We ran HSE06 on PtGeS [P213] (carriers: electrons) and found that its electron mass in HSE06 without spin-orbit coupling, in the lightest direction is 1.63 mₑ, its electron mass in HSE06 without spin-orbit coupling, in the heaviest direction is 1.63 mₑ, its assured density-of-states mass of the electrons in HSE06 without spin-orbit coupling is 4.74 mₑ, its complexity factor of the electrons in HSE06 without spin-orbit coupling is 5.0, its assured complexity factor of the electrons in HSE06 without spin-orbit coupling is 4.9 and its least vertical distance from the electrons' band to the next, near its edge, in HSE06 without spin-orbit coupling is 0.08 eV.
We ran HSE06 on orthorhombic Sb2Se3 [Pnma] (carriers: electrons) and found that its electron mass in HSE06 without spin-orbit coupling, in the lightest direction is 0.15 mₑ, its electron mass in HSE06 without spin-orbit coupling, in the heaviest direction is 5.00 mₑ, its assured density-of-states mass of the electrons in HSE06 without spin-orbit coupling is 1.28 mₑ, its complexity factor of the electrons in HSE06 without spin-orbit coupling is 6.2, its assured complexity factor of the electrons in HSE06 without spin-orbit coupling is 6.2 and its least vertical distance from the electrons' band to the next, near its edge, in HSE06 without spin-orbit coupling is 0.00 eV.